crystal & symmetry & system & theory & remark & result \\
\hline
Ge$_{5}$Si$_{2}$C & P3m1, trigonal & +1.5% uniaxial strain along [11-20] & SevenNet-0 (machine-learned potential) & - & lowest ω$_{opt}$(Γ) (< 0 if imaginary) 48.18 cm^-1 \\
Ba$_{4}$PC & P2/m, monoclinic & - & PBEsol & - & lowest ω$_{opt}$(Γ) (< 0 if imaginary) 44.25 cm^-1 \\
ordered Mg$_{0.4}$Zn$_{0.6}$Te & I-4m2, tetragonal & - & r2SCAN & - & computed band gap 2.1 eV \\
ordered Hf$_{0.75}$Ti$_{0.25}$O$_{2}$ & P-43m, cubic & - & PET-OMAD-S (machine-learned potential) & without LO-TO splitting & highest-frequency Γ mode without LO–TO splitting 731 cm^-1 \\
LiLuS$_{2}$ & I4$_{1}$/amd, tetragonal & - & B1WC & - & computed band gap 2.9 eV \\
TiCo$_{2}$Al$_{2}$ & I4/mmm, tetragonal & at 6 GPa & PBEsol+SOC & - & density of states within about 0.2 eV of the Fermi energy 0.865 states/eV per atom; highest spin moment of any atom 1.237 μB; maximum on-site orbital magnetic moment (absolute value) 0.042 μB \\
Ag$_{3}$PdNi & P2/m, monoclinic & at 8 GPa & r2SCAN & doubtful; without LO-TO splitting & highest-frequency Γ mode without LO–TO splitting 253 cm^-1 \\
MgIn$_{2}$SnAs$_{4}$ & I-42m, tetragonal & - & r2SCAN & - & E$_{form}$ -0.4 eV/atom \\
TiMo$_{3}$S$_{6}$Te$_{2}$ & P3m1, trigonal & +3% biaxial strain in the (0001) plane & LDA & - & computed band gap 0.0 eV \\
RuNi$_{2}$Cu & P-6m2, hexagonal & - & PET-OMat-S (machine-learned potential) & without LO-TO splitting & highest-frequency Γ mode without LO–TO splitting 277 cm^-1 \\
Ge$_{2}$Sn$_{2}$SSe$_{3}$ & Pmm2, orthorhombic & - & PBEsol & - & volume per atom 23 Å3/atom \\
Mg$_{2}$Ge$_{2}$PSb$_{3}$ & C2, monoclinic & - & r2SCAN & - & crystallographic density D$_{x}$ 4.262 g cm⁻³; mean nearest-neighbour distance 2.515 Å; unit-cell parameter a 13.14 Å; unit cell dimension b 6.320 Å; c-axis lattice parameter 6.200 Å; angle β between the conventional lattice vectors a and c 116.7 degrees \\
HfZrPtSe6 & P3m1 & - & mBEEF & doubtful: it includes the strain energy of another functional's geometry & E$_{form}$ -1.1 eV/atom \\
Ga$_{2}$AlNSb$_{2}$ & Imm2, orthorhombic & - & HSE06 & - & volume per atom 21 Å3/atom \\
Hf$_{2}$MgN & Cmcm, orthorhombic & - & PET-OMat-S (machine-learned potential) & - & lowest ω$_{opt}$(Γ) (< 0 if imaginary) 60.28 cm^-1 \\
SrGaH5 & P21 & on the lattice of BaGaH5 & PBEsol & without LO-TO splitting & highest-frequency Γ mode without LO–TO splitting 1853 cm^-1 \\